DFT results

trigonal CdO4Zn3 (P3m1), (11-21) slab by r2SCAN meta-GGA => surface energy 1.1 J m⁻²